Simulation summary

* amorphous InGaO_x (In/Ga = 1/1), Ga atom (bonded to 4 O; 3.56 Å from the defect) at interstitial H (charge +1; as a hydroxyl; nearest metals In at 2.7 Å, In at 2.7 Å, In at 2.7 Å, Ga at 3.0 Å and In at 3.3 Å): r2SCAN (remark: not checked against measurements; a learned potential made the glass; without the cell's charged background, about 0.2 eV higher per unit of positive charge; with the core hole its sign may differ) Ga 1s binding energy shift without final-state effects, relative to the Ga average in the defect-free film 0.06 eV, initial-state Ga 1s core-level binding energy shift relative to the same atom in the defect-free structure 0.03 eV
* InGaZnO4 (amorphous), In atom (bonded to 5 O; 3.40 Å from the defect) at interstitial H (charge -1; as H on metal; nearest metals Zn at 1.8 Å, In at 2.0 Å, Ga at 2.8 Å, Ga at 3.1 Å and In at 3.2 Å): r2SCAN (remark: such values missed their lab check, which had only other elements; a learned potential made the glass; usually not the lowest form at this charge) nuclear quadrupole interaction constant C_Q(¹¹⁵In) 199 MHz, ηQ 0.47
* wurtzite aluminium nitride, substitutional Sn impurity at the Al site, charge -1, atom: N with 3 Al at 1.84 to 1.87 Å and 1 Sn at 2.16 Å, 2.2 Å from the defect: r2SCAN N Bader charge q (ground state) -2.20 e, Bader charge difference Δq of N (defective minus pristine crystal) 0.20 e
* Ge-doped wurtzite AlN with Ge on 6.25% of cation sites and charge-compensating vacancies on 2.08% of cation sites, stress-free, one quasi-random Al44Ge3N48 cell: LDA (remark: not checked against measurements) a-axis lattice parameter 3.094 Å, lattice constant c 4.952 Å
* dissociation of adsorbed SiCl2N(CH3)2 into adsorbed SiClN(CH3)2 and an adsorbed Cl atom on Si-terminated IrSi(011) (axes b < a < c): r2SCAN+rVV10//rev-vdW-DF2 (remark: the same calculation in rev-vdW-DF2 missed its lab check) intrinsic activation energy of the surface step, from the adsorbed reactant 0.32 eV
* gas-phase dissociative ionization e⁻ + SiMeI → SiI⁺ + CH3 + 2 e⁻: B2GP-PLYP-D3(BJ)//ωB97X-D3(BJ) (remark: not checked against measurements) 0 K thermochemical threshold energy 10.09 eV
* HfSiO4 [I41/amd], vacancy of O next to interstitial H, charge -3, C1 symmetry, atom: the defect's H, with 1 Si, 2 Hf and 1 O as neighbours: r2SCAN Einstein wavenumber ν̃_E in the stiffest direction with the remaining atoms held fixed 1691 1/cm, middle principal Einstein frequency of the atom with the rest of the lattice held fixed 1296 1/cm, lowest principal Einstein frequency of the atom with the rest of the lattice held fixed 608 1/cm
* gaseous CrO(NH2)(OH)Cl2: ωB97X-D3(BJ) (remark: a species has a lower, rearranged form) dipole moment μ 3.53 D